DFT results

At the HSE06-D3(BJ)//r²SCAN+rVV10 level, a neutral P atom on C's site in H-covered (110) surface of diamond (surface supercell of 1.07 nm²) (remark: r2SCAN+rVV10 missed its lab check; a carrier lies partly on the slab's underside; its electronic state is in doubt) shows an E_seg from atomic layer 5 to the outermost atomic layer (negative if favourable) of -1.72 eV, a segregation energy from the fifth to the second atomic layer (negative if favourable) of -0.47 eV, an energy of segregation to atomic layer 3 from atomic layer 5 (negative values favor segregation) of -0.13 eV, a segregation energy from layer 5 to layer 4, negative if favorable of -0.03 eV and a segregation energy from the fifth atomic layer to the top atomic layer, with that site's H gone to the gas as ½ H2 (negative if favourable) of -3.18 eV. At the RPBE//r²SCAN+rVV10 level, a neutral P atom on C's site in 4H-SiC(11-20) with hydrogen surface termination (simulation cell of area 1.07 nm²) (remark: r2SCAN+rVV10 missed its lab check) shows an E_seg (layer 5 → top layer), negative if favourable of -1.06 eV, a segregation energy from the fifth atomic layer to the second atomic layer (negative if favourable) of -0.37 eV, a third-layer segregation energy relative to the fifth layer, negative if favourable of -0.03 eV, a segregation energy from the fifth atomic layer to the fourth atomic layer (negative if favourable) of -0.02 eV and a segregation energy from the fifth atomic layer to the top atomic layer, with that site's H gone to the gas as ½ H2 (negative if favourable) of -2.60 eV. At the RPBE//r²SCAN+rVV10 level, a neutral Sb atom on N's site in clean (11-20) surface of AlN (simulation cell of area 1.07 nm²) (remark: r2SCAN+rVV10 missed its lab check; includes a rearrangement of the surface) shows an E_seg (layer 5 → top layer), negative if favourable of -7.38 eV, a segregation energy from the fifth atomic layer to the second atomic layer (negative if favourable) of -1.70 eV, a third-layer segregation energy relative to the fifth layer, negative if favourable of -0.67 eV and a segregation energy from the fifth atomic layer to the fourth atomic layer (negative if favourable) of -0.11 eV.